With rev-vdW-DF2, we obtain for SiGeBi2Te6 [P31m] a Voigt–Reuss–Hill shear modulus of 12.03 GPa, a Hill Young's modulus EH of 30.52 GPa, a frequency of the highest optical mode at Γ in the computed cell of 387.3 cm^-1, an energy of mixing ΔE_mix (reference states: SiBiTe₃ and GeBiTe₃, both in space group P-31m) of 0.419 meV per atom and a Poisson's ratio νH in the Hill approximation of 0.269.
With PET-MAD-S 1.6 (machine-learned potential), we obtain for intermetallic Ti₃NbRu₄ [P4/mmm, No. 123] a Voigt–Reuss–Hill shear modulus of 90.18 GPa, a Hill Young's modulus EH of 228.8 GPa, an elastic stiffness constant C11 of 328.5 GPa, an elastic stiffness constant C12 of 59.40 GPa, an elastic stiffness constant C13 of 94.16 GPa and an elastic stiffness constant C33 of 334.3 GPa.
Calculations on Ga₂Al₃NP₄ [Imm2, No. 44] with GFN1-xTB (tight binding) yield a Voigt–Reuss–Hill shear modulus of 38.62 GPa, a Hill Young's modulus EH of 98.22 GPa, a frequency of the highest optical mode at Γ in the computed cell of 422.5 cm^-1, an energy of mixing ΔE_mix (reference states: Ga₅NP₄ and Al₅NP₄, both in space group Imm2) of -33.36 meV per atom, a Poisson's ratio νH in the Hill approximation of 0.272 and a Vickers hardness HV from an empirical formula of 5.832 GPa.
Calculations on Ca₂Pd₂Sn₃Ge (calcium palladium tin germanide) [Cm, No. 8] with PET-MAD-S 1.6 (machine-learned potential) yield a Voigt–Reuss–Hill shear modulus of 27.44 GPa, a Hill Young's modulus EH of 71.97 GPa, a frequency of the highest optical mode at Γ in the computed cell of 199.8 cm^-1, an energy of mixing ΔE_mix (reference states: CaPdSn₂ and CaPdGe₂, both in space group Cmcm) of 10.85 meV per atom, a Poisson's ratio νH in the Hill approximation of 0.311 and a longitudinal sound speed in the polycrystalline material of 3.841 km s⁻¹.
Calculations on Rh₆Mn₆ScLaP₈ [P-6m2, No. 187] with PET-OMat-S (machine-learned potential) yield a Voigt–Reuss–Hill shear modulus of 81.44 GPa, a Hill Young's modulus EH of 202.3 GPa, an elastic stiffness constant C11 of 231.1 GPa, an elastic stiffness constant C12 of 72.16 GPa, an elastic stiffness constant C13 of 86.00 GPa and an elastic stiffness constant C33 of 225.7 GPa.
With PET-OMat-S (machine-learned potential), we obtain for Ti3Cu2O [P4132] a Voigt–Reuss–Hill shear modulus of 83.86 GPa, a Hill Young's modulus EH of 213.8 GPa, an elastic stiffness constant C11 of 249.6 GPa, an elastic stiffness constant C12 of 112.3 GPa, an elastic stiffness constant C44 of 95.87 GPa and a Poisson's ratio νH in the Hill approximation of 0.275.
With EAM (force field), we obtain for PdAu2Ag5 [Pbam] a Voigt–Reuss–Hill shear modulus of 36.13 GPa, a Hill Young's modulus EH of 99.01 GPa and a Poisson's ratio νH in the Hill approximation of 0.370.
Calculations on Ag5Cu4 [I4/mmm] with MACE-MPA-0 (machine-learned potential) yield a Voigt–Reuss–Hill shear modulus of 27.52 GPa, a Hill Young's modulus EH of 75.25 GPa, an elastic stiffness constant C11 of 122.5 GPa, an elastic stiffness constant C12 of 68.90 GPa, an elastic stiffness constant C13 of 90.61 GPa and an elastic stiffness constant C33 of 105.8 GPa.
Calculations on Al₂Ga₃InN₄P₂ [C2, No. 5] with SevenNet-l3i5 (machine-learned potential) yield a Voigt–Reuss–Hill shear modulus of 43.77 GPa, a Hill Young's modulus EH of 115.8 GPa, a frequency of the highest optical mode at Γ in the computed cell of 561.0 cm^-1, an energy of mixing ΔE_mix (reference states: Ga₂AlN₂P and In₂AlN₂P, both in space group Imm2) of 7.770 meV per atom, a Poisson's ratio νH in the Hill approximation of 0.323 and a Vickers hardness HV from an empirical formula of 6.609 GPa.
Calculations on Ga₂AlCo₃Mn₃Ta₃ [Imm2, No. 44] with r2SCAN yield a Voigt–Reuss–Hill shear modulus of 136.9 GPa, a Hill Young's modulus EH of 343.1 GPa, an energy of mixing ΔE_mix (reference states: TaMnCoGa and TaMnCoAl, both in space group F-43m) of -0.972 meV per atom, a Poisson's ratio νH in the Hill approximation of 0.253, a longitudinal sound speed in the polycrystalline material of 6.036 km s⁻¹ and a polycrystalline transverse sound velocity of 3.473 km s⁻¹.
With PBEsol, we obtain for RuTlF₆ (ruthenium thallium fluoride) [R-3m, No. 166] a Voigt–Reuss–Hill shear modulus of 6.49 GPa, a Hill Young's modulus EH of 17.30 GPa, an elastic stiffness constant C11 of 28.03 GPa, an elastic stiffness constant C12 of 14.33 GPa, an elastic stiffness constant C13 of 9.23 GPa and an elastic stiffness constant C33 of 32.85 GPa.
Calculations on Sr₂IrGe (strontium iridium germanide) [Amm2, No. 38] with MACE-MPA-0 (machine-learned potential) yield a Voigt–Reuss–Hill shear modulus of 16.69 GPa, a Hill Young's modulus EH of 43.95 GPa, a Poisson's ratio νH in the Hill approximation of 0.316, a longitudinal sound speed in the polycrystalline material of 3.118 km s⁻¹, a polycrystalline transverse sound velocity of 1.616 km s⁻¹ and a Debye temperature (elastic) of 176.1 K.
Calculations on K₄Cs₂IBr₅ [Cmmm, No. 65] with PBEsol yield a Voigt–Reuss–Hill shear modulus of 6.25 GPa, a Hill Young's modulus EH of 16.16 GPa, a frequency of the highest optical mode at Γ in the computed cell of 127.1 cm^-1, an energy of mixing ΔE_mix (reference states: CsK₂Br₃ and CsK₂I₃, both in space group I4/mmm) of 18.31 meV per atom, a Poisson's ratio νH in the Hill approximation of 0.292 and a longitudinal sound speed in the polycrystalline material of 2.601 km s⁻¹.
Calculations on intermetallic Ga₈Sn [I4/mmm, No. 139] with SevenNet-0 (machine-learned potential) yield a Voigt–Reuss–Hill shear modulus of 1.34 GPa, a Hill Young's modulus EH of 3.98 GPa, an elastic stiffness constant C11 of 48.81 GPa, an elastic stiffness constant C12 of 47.32 GPa, an elastic stiffness constant C13 of 43.97 GPa and an elastic stiffness constant C33 of 43.80 GPa.
Calculations on TaCs₂Cl₄I₂ [I4/mmm, No. 139] with r2SCAN yield a Voigt–Reuss–Hill shear modulus of 6.14 GPa, a Hill Young's modulus EH of 15.53 GPa, an elastic stiffness constant C11 of 22.36 GPa, an elastic stiffness constant C12 of 6.17 GPa, an elastic stiffness constant C13 of 7.60 GPa and an elastic stiffness constant C33 of 13.91 GPa.
With SevenNet-l3i5+D3(BJ) (machine-learned potential), we obtain for Pb₂TiSnO₆ (lead titanium tin oxide) [P4/mmm, No. 123] a Voigt–Reuss–Hill shear modulus of 85.25 GPa, a Hill Young's modulus EH of 217.8 GPa, an elastic stiffness constant C11 of 281.0 GPa, an elastic stiffness constant C12 of 113.4 GPa, an elastic stiffness constant C13 of 100.7 GPa and an elastic stiffness constant C33 of 276.2 GPa.
Calculations on CaSrGeO₄ [Cmcm, No. 63] with rigid-ion Morse (force field) yield a Voigt–Reuss–Hill shear modulus of 69.22 GPa, a Hill Young's modulus EH of 179.0 GPa, a frequency of the highest optical mode at Γ in the computed cell of 923.3 cm^-1, an energy of mixing ΔE_mix (reference states: Ca₂GeO₄ and Sr₂GeO₄, both in space group I4/mmm) of 16.88 meV per atom, a Poisson's ratio νH in the Hill approximation of 0.293 and a longitudinal sound speed in the polycrystalline material of 6.852 km s⁻¹.
Calculations on In₃Ga₂Te₅ (indium gallium telluride) [I4/mmm, No. 139] with PET-OMat-S (machine-learned potential) yield a Voigt–Reuss–Hill shear modulus of 17.84 GPa, a Hill Young's modulus EH of 46.46 GPa, an elastic stiffness constant C11 of 61.68 GPa, an elastic stiffness constant C12 of 26.09 GPa, an elastic stiffness constant C13 of 28.21 GPa and an elastic stiffness constant C33 of 64.08 GPa.
With PET-OMAD-S (machine-learned potential), we obtain for Sn₂Hg₂Ag₃CuS₄Se₄ [P1, No. 1] a Voigt–Reuss–Hill shear modulus of 14.54 GPa, a Hill Young's modulus EH of 40.13 GPa, a frequency of the highest optical mode at Γ in the computed cell of 314.4 cm^-1, an energy of mixing ΔE_mix (reference states: Cu₂HgSnS₂Se₂ and Ag₂HgSnS₂Se₂, both in space group P1) of 6.862 meV per atom, a Poisson's ratio νH in the Hill approximation of 0.380 and a longitudinal sound speed in the polycrystalline material of 3.483 km s⁻¹.
With r2SCAN, we obtain for SnSi₂GeSe₈ [C2, No. 5] a Voigt–Reuss–Hill shear modulus of 13.14 GPa, a Hill Young's modulus EH of 32.40 GPa, an energy of mixing ΔE_mix (reference states: SnGe₃Se₈ and SnSi₃Se₈, both in space group C2) of -5.357 meV per atom, a Poisson's ratio νH in the Hill approximation of 0.232, a longitudinal sound speed in the polycrystalline material of 2.971 km s⁻¹ and a polycrystalline transverse sound velocity of 1.754 km s⁻¹.
Calculations on Ir4Bi3AsS4 [R3] with HSE06 yield a Voigt–Reuss–Hill shear modulus of 92.99 GPa, a Hill Young's modulus EH of 231.5 GPa, an energy of mixing ΔE_mix (reference states: IrBiS and IrAsS, both in space group P213) of 46.97 meV per atom, a Poisson's ratio νH in the Hill approximation of 0.245, a longitudinal sound speed in the polycrystalline material of 4.811 km s⁻¹ and a polycrystalline transverse sound velocity of 2.796 km s⁻¹.
With SevenNet-0+D3(BJ) (machine-learned potential), we obtain for AlIn₄AsSb₄ [Imm2, No. 44] a Voigt–Reuss–Hill shear modulus of 12.03 GPa, a Hill Young's modulus EH of 33.14 GPa, a Poisson's ratio νH in the Hill approximation of 0.377, a Vickers hardness HV from an empirical formula of 1.817 GPa, a longitudinal sound speed in the polycrystalline material of 3.377 km s⁻¹ and a polycrystalline transverse sound velocity of 1.499 km s⁻¹.
Calculations on SnGe₄C [I-4m2, No. 119] with PET-OMAD-S (machine-learned potential) (remark: doubtful: the cell is unstable against strain in DFT) yield a Voigt–Reuss–Hill shear modulus of 31.30 GPa, a Hill Young's modulus EH of 82.90 GPa, an elastic stiffness constant C11 of 117.6 GPa, an elastic stiffness constant C12 of 55.62 GPa, an elastic stiffness constant C13 of 60.63 GPa and an elastic stiffness constant C33 of 118.5 GPa.
Calculations on AlBaP₂O₈ [P-3m1, No. 164] with SevenNet-l3i5 (machine-learned potential) yield a Voigt–Reuss–Hill shear modulus of 38.57 GPa, a Hill Young's modulus EH of 98.61 GPa, an elastic stiffness constant C11 of 174.3 GPa, an elastic stiffness constant C12 of 84.52 GPa, an elastic stiffness constant C13 of 38.99 GPa and an elastic stiffness constant C33 of 75.76 GPa.